DFT results

Formula  System  Theory  Remark  n-SBH shift relative to the undoped interface [eV]
substitutional In on the Si site at the TiSi(010)/Si(110) interface  1.59 × 10¹⁴ atoms per square centimeter  DFT (r2SCAN)  an idealized interface; this method failed its lab check  0.04
F substituting for O at the Pt(110)/β-Ga2O3(100) interface  1.89 × 10¹⁴ atoms per square centimeter  DFT (r2SCAN)  a lone dopant may differ; an idealized interface; this method failed its lab check on Si and Ge  -0.35